With PET-MAD-S 1.6 (machine-learned potential), we obtain for PtAu (space group P4/nmm) (2/2 superlattice) an average volume per atom of 16.5 Å³/atom. With r²SCAN, we obtain for MgCoGe (space group P4/nmm) (biaxial ε_∥ = -0.75%, (001) plane) (remark: without LO-TO splitting) a highest optical phonon frequency at Γ of 306 cm^-1. Calculations on α-Ta2C (space group P-3m1) (+1.6% biaxial strain in the (11-20) plane) with PBEsol yield a theoretical band-gap energy of 0.00 eV. As measured, unstrained Ta2C (P-3m1) has a band gap of 0 eV (a metal, no gap). With HISS+SOC, we obtain for TiPdPtIn (space group F-43m) a mean density of states in a window of roughly ±0.2 eV centred on E_F of 0.522 states/eV per atom and a ⟨v_F⟩ of 4.305 10⁵ m/s. Calculations on YMnRuSi2 (space group I-4m2) with vdW-DF-cx (remark: doubtful: it includes the strain energy of another functional's geometry) yield a ΔE_mix vs. I4/mmm YMn2Si2 and I4/mmm YRu2Si2 of 3.185 meV atom⁻¹. Calculations on VW2 (space group C2/m) with r²SCAN yield a mean density of states in a window of roughly ±0.2 eV centred on E_F of 0.504 states/eV per atom. Calculations on InGaAl2P3As (space group Cm) with PBEsol yield a static ε_r of 12.3. With vdW-DF-C09, we obtain for Tl2MgSiS4 (space group I-42m) a formation energy of -0.94 eV per atom. With HSE06, we obtain for lanthanum yttrium oxide (space group P3m1) a theoretical band-gap energy of 5.48 eV. Calculations on Ge2NiF6 (space group P-3) with SCAN0 yield a largest atomic spin magnetic moment of 1.840 μ_B. With r²SCAN, we obtain for Ta3In (space group P4/mmm) (+2.4% strain applied along the [001] axis) a phonon-limited in-plane resistivity ρ_ab at 300 K of 22.06 micro-ohm cm, a phonon resistivity ρ_ph parallel to c at T = 300 K of 63.87 micro-ohm cm, a λ of 0.351 and a mean free path of electrons at 300 K of 6.280 nm. Calculations on NbNi6Ge (space group P-6m2) with r²SCAN+rVV10 (remark: doubtful: it includes the strain energy of another functional's geometry) yield a formation energy of -0.20 eV per atom. Calculations on Y4Fe4BC3 (space group I4mm) with r²SCAN+rVV10 yield a mean density of states in a window of roughly ±0.4 eV centred on E_F of 0.835 states/eV per atom and a ΔE_mix vs. P4/nmm YFeB and P4/nmm YFeC of 16.08 meV atom⁻¹. Calculations on In2AlSb3 (space group Cm) with HSE06 (remark: doubtful: it includes the strain energy of another functional's geometry) yield a formation energy of 0.01 eV per atom. Calculations on GeC (space group P-6m2) with LAK yield an average volume per atom of 11.4 Å³/atom. Calculations on LuScTe2BrCl (space group Pmm2) (biaxial ε_∥ = -3%, (001) plane) with rVV10 yield a softest optical mode frequency at q = 0 (negative if unstable) of 38.57 cm^-1.